Ca$_2$Ga$_2$SeS$_4$ (P$\bar{3}$m1, trigonal)
functional: r2SCAN+rVV10
density: 3.41 g/cm³
energy above competing phases: 117 meV/atom
cohesive energy: 4.27 eV/atom

AlTi$_2$O$_5$ (C2/m, monoclinic)
functional: r2SCAN meta-GGA
formation energy: -3.25 eV per atom

Cs$_2$Li$_2$As (I4/mmm, tetragonal)
functional: r2SCAN, for the best-conducting or the mean polarisation
photon energy at which transitions between bands give an ε2 of 1 for the best-conducting or the mean polarisation: 1.32 eV
energy of the lowest plasmon for the best-conducting or the mean polarisation: 0.94 eV

LiY$_4$Mg$_3$ (R$\bar{3}$m, rhombohedral)
functional: G₀W₀@r2SCAN
lifetime of electrons at 2 eV by G0W0: 3.2 fs
inelastic mean free path of electrons at 2 eV by G0W0: 1.1 nm
inelastic mean free path of electrons at 5 eV by G0W0: 0.3 nm
lifetime of holes at 2 eV by G0W0: 1.7 fs
inelastic mean free path of holes at 2 eV by G0W0: 0.7 nm

orthorhombic perovskite CaCrO$_3$
functional: r2SCAN meta-GGA
magnetisation: 0.00 T
lead of parallel spins over the best other order: -25 meV per magnetic atom

Ca$_4$Bi$_2$O$_9$ (P$\bar{3}$c1, trigonal)
functional: r2SCANh
computed least direct gap: 3.10 eV
computed band gap with spin-orbit coupling: 3.06 eV
density: 5.58 g/cm³
energy above competing phases: 7 meV/atom

chalcopyrite CuAlS2 (I-42d), temperature: 300, mass of: Cu, mass: 27.0
functional: Boltzmann equation in r2SCAN, with Cu's mass set to 27
mean lattice thermal conductivity at 300 K by the Boltzmann equation in r2SCAN, with one element's mass changed: 12.91 W/(m K)
lattice thermal conductivity in its best direction at 300 K by the Boltzmann equation in r2SCAN, with one element's mass changed: 13.44 W/(m K)
lattice thermal conductivity in its worst direction at 300 K by the Boltzmann equation in r2SCAN, with one element's mass changed: 12.64 W/(m K)
ratio of the best direction's lattice thermal conductivity to the worst's at 300 K by the Boltzmann equation in r2SCAN, with one element's mass changed: 1.06
mean lattice thermal conductivity with one isotope of each element at 300 K by the Boltzmann equation in r2SCAN, with one element's mass changed: 12.95 W/(m K)
mean width of the phonons, as a share of their frequency, at 300 K by the Boltzmann equation in r2SCAN, with one element's mass changed: 1.84 %

Ag$_2$NiMnO$_4$ (P2/m, monoclinic)
functional: HSE06 hybrid DFT
frequency of the strongest infrared line in HSE06: 419 cm⁻¹
strength of the strongest infrared line in HSE06: 2215 km/mol per formula unit
strength per volume of all the infrared lines in HSE06: 56.35 km/mol per Å³
share of the strongest infrared line in the strength of all, in HSE06: 42 %
highest vibration at Γ, without the longitudinal shift, in HSE06: 666 cm⁻¹

RbAg2AsS4 (I222)
functional: r2SCAN+rVV10
shear modulus: 12 GPa
Young's modulus: 31 GPa

PtSe$_2$ (P$\bar{3}$m1, trigonal), temperature: 300
functional: r2SCAN+rVV10
share of the heat-carrying phonons' scattering that is by four-phonon collisions at 300 K by the Boltzmann equation in r2SCAN: 4.2 %
free path beyond which half of the heat is carried at 300 K by the Boltzmann equation in r2SCAN: 87.0 nm

FeCrTeO$_6$ (P4$_2$nm, tetragonal)
functional: HSE06 hybrid DFT
remark: without scattering by spins
lattice thermal conductivity along a at 300 K by the Boltzmann equation in HSE06: 23.48 W/(m K)
lattice thermal conductivity along b at 300 K by the Boltzmann equation in HSE06: 23.48 W/(m K)
lattice thermal conductivity along c at 300 K by the Boltzmann equation in HSE06: 26.53 W/(m K)
mean lattice thermal conductivity with one isotope of each element at 300 K by the Boltzmann equation in HSE06: 24.94 W/(m K)
lattice thermal conductivity in its best direction at 300 K by the Boltzmann equation in HSE06: 26.53 W/(m K)

double perovskite UMgSr2O6
functional: HSE06, with r2SCAN's spin-orbit correction
computed band gap in the photodiode: 3.74 eV

HgCd$_2$S$_3$ (Cmc2$_1$, orthorhombic), temperature: 300, bands: hse06, carriers: holes, doping: 19
functional: AMSET without the carriers' screening of phonons (r2SCAN's bands fitted to HSE06's, with spin-orbit coupling)
mobility of holes at 300 K by AMSET: 12 cm²/(V s)
mobility of holes at 300 K by AMSET along the second-best axis: 13 cm²/(V s)
share of polar phonons in the pure crystal's scattering of holes at 300 K: 90 %
rate at which polar phonons scatter holes in the pure crystal at 300 K: 125.8 per ps
mobility with 10¹⁹ holes per cm³ at 300 K by AMSET: 10 cm²/(V s)
conductivity with 10¹⁹ holes per cm³ at 300 K by AMSET: 15 S/cm

Bi$_2$Ga$_2$Te$_5$ (P$\bar{3}$m1, trigonal)
functional: r2SCAN meta-GGA
ratio of the second-greatest to the greatest of the three principal plasma energies: 1
share of sunlight that a flat surface absorbs: 39 %
transmittance of daylight through a film 10 nm thick: 14 %
plasmonic quality −ε1/ε2 at 633 nm: 0.00
reflectance at 633 nm: 58 %
contrast of the reflectance between polarisations at 633 nm: 4 points

Pd5Ag2Sb (I4/mmm)
functional: r2SCAN meta-GGA
ratio of the second-greatest to the greatest of the three principal plasma energies: 0.87
share of sunlight that a flat surface absorbs: 35 %
transmittance of daylight through a film 10 nm thick: 24 %
plasmonic quality −ε1/ε2 at 633 nm: 0.42
reflectance at 633 nm: 63 %
contrast of the reflectance between polarisations at 633 nm: 3 points

chalcopyrite CdSnP$_2$ (I$\bar{4}$2d, tetragonal)
functional: r2SCAN's bands fitted to HSE06's (with spin-orbit coupling)
band gap of the bands used, in HSE06 with spin-orbit coupling: 1.41 eV